DFT results

[PBEsol] copper aluminate [Fd-3m]: density = 4.564 g/cm³, mean distance to the nearest neighbour = 1.918 Å, lattice constant a = 8.084 Å, mean distance from the Al site to its 6 nearest neighbours = 1.913 Å [experiment: density = 4532 kg/m³ (293 K), a = 8.078 Å (spinel)]